DFT results

Compound  System  Functional  Shortest O–Cu distance between the molecule and the surface (O in the molecule, Cu in the surface) [Å]  z-position of the precursor Ru relative to the top heavy atom of the undisturbed layer [Å]  net QTAIM (Bader) charge of the adsorbed species [e]
bare (111) face of copper  RuO4 adsorbed on a full inhibitor layer of iodoethane (bound by EtI → C2H5* + I*; 2.7 per nm²), 1.48 nm² supercell  r2SCAN+rVV10  1.96  -0.3  -2.00